r²SCAN gives BaAgTeF (#129) a shear modulus (Hill average) of 17.64 GPa, a Young's modulus (Hill average) of 46.91 GPa, an elastic constant C11 of 88.82 GPa, an elastic constant C12 of 25.60 GPa and an elastic constant C13 of 37.09 GPa.
rVV10 predicts that Mo4S7Te (P3m1) has a shear modulus (Hill average) of 34.33 GPa, a Young's modulus (Hill average) of 85.29 GPa, an elastic constant C11 of 191.6 GPa, an elastic constant C12 of 48.81 GPa, an elastic constant C13 of 13.76 GPa and an elastic constant C33 of 56.81 GPa.
EAM (force field) predicts that Pd4Cu5 (#71) has a shear modulus (Hill average) of 36.66 GPa, a Young's modulus (Hill average) of 101.4 GPa, a Poisson's ratio (Hill average) of 0.383, a longitudinal speed of sound in a polycrystal of 4.339 km/s, a transverse speed of sound in a polycrystal of 1.888 km/s and an elastic Debye temperature of 267.7 K.
MACE-MPA-0 (machine-learned potential) gives InAl3Sb3As (P3m1) a shear modulus (Hill average) of 22.69 GPa, a Young's modulus (Hill average) of 59.00 GPa, an elastic constant C11 of 77.59 GPa, an elastic constant C12 of 35.64 GPa, an elastic constant C13 of 29.37 GPa and an elastic constant C33 of 100.8 GPa.
PET-OMat-S (machine-learned potential) gives NbCo4Ge3 (#139) a shear modulus (Hill average) of 39.25 GPa, a Young's modulus (Hill average) of 109.6 GPa, an elastic constant C11 of 231.2 GPa, an elastic constant C12 of 135.0 GPa, an elastic constant C13 of 153.9 GPa and an elastic constant C33 of 243.2 GPa.
SevenNet-l3i5 (machine-learned potential) predicts that Tl4WO5 (I4) (remark: doubtful) has a shear modulus (Hill average) of 17.07 GPa, a Young's modulus (Hill average) of 42.58 GPa, an elastic constant C11 of 36.38 GPa, an elastic constant C12 of 10.64 GPa, an elastic constant C13 of 17.64 GPa and an elastic constant C33 of 131.2 GPa.
GGA-PBEsol gives Li3SbO4 (C2/m) a shear modulus (Hill average) of 40.07 GPa, a Young's modulus (Hill average) of 104.4 GPa, a Poisson's ratio (Hill average) of 0.303, a longitudinal speed of sound in a polycrystal of 5.636 km/s and a transverse speed of sound in a polycrystal of 2.998 km/s.
EAM (force field) gives WCu7 (#139) a shear modulus (Hill average) of 30.17 GPa, a Young's modulus (Hill average) of 83.31 GPa, an elastic constant C11 of 216.9 GPa, an elastic constant C12 of 20.89 GPa, an elastic constant C13 of 112.4 GPa and an elastic constant C33 of 120.7 GPa.